First-principles data

r²SCAN predicts that MoW2O9 (Cmmm) (remark: doubtful) has a conduction-band effective mass of 0.26 mₑ.
SCAN gives V3NbO10 (Amm2) a conduction-band effective mass of 1.48 mₑ.
PBEsol predicts that Mg2Zn4S3Te3 (Cm) has a conduction-band effective mass of 0.18 mₑ.
PBE gives Cs2NaGaCl6 (R-3m) a conduction-band effective mass of 0.82 mₑ.